First-principles data

[hybrid DFT (HSE06)] Y₃ScO₆ (space group R3̄, rhombohedral): ΔHf = -3.7 eV atom⁻¹
[DFT (r2SCAN)] LiNbN2 (space group I-42d): ΔHf = -1.1 eV atom⁻¹
[DFT (r2SCAN)] LiAlWSiN₄ (space group R3m, rhombohedral): ΔHf = -1.1 eV atom⁻¹
[r2SCAN+rVV10] Na₂Pd₃PtSe₆ (space group P3̄m1, trigonal): ΔHf = -0.6 eV atom⁻¹
[r2SCAN+rVV10] LiAlSiS₄ (space group I4̄, tetragonal): ΔHf = -1.2 eV atom⁻¹
[DFT (r2SCAN)] CaCu₂Ga (space group Pna2₁, orthorhombic): ΔHf = -0.3 eV atom⁻¹
[r2SCAN+rVV10] MgZnTeSe (space group R3m, rhombohedral): ΔHf = -1.0 eV atom⁻¹
[DFT (r2SCAN)] GaAl₂As₃ (space group Imm2, orthorhombic): ΔHf = -0.6 eV atom⁻¹
[DFT (r2SCAN)] tetragonal NiZn: ΔHf = -0.2 eV atom⁻¹
[r2SCAN+rVV10] MoTc₂ (space group P3̄m1, trigonal): ΔHf = 0.1 eV atom⁻¹
[DFT (r2SCAN)] Lu₂TiO₅ (space group Cmcm, orthorhombic): ΔHf = -3.6 eV atom⁻¹
[DFT (r2SCAN)] Ca4MgNi (space group F-43m): ΔHf = 0.0 eV atom⁻¹